When a (100)-oriented surface of orthorhombic AgCuF3 in #62 (5.5-Å-thick slab) is calculated with WC (remark: doubtful), the maximum atom-resolved spin moment is 0.000 μ_B.